## tetragonal Hf5RhSb2 (I4/mcm)
DFT-r2SCAN results
ρλ along the worst axis: 23.2 ×10⁻¹⁶ Ω m²
transport spin polarisation: -11 %

## monoclinic C4H10Cl2S2Zn (P2_1/c)
r2SCAN+rVV10 results
E(VB) − E(VB−1): 0.00 eV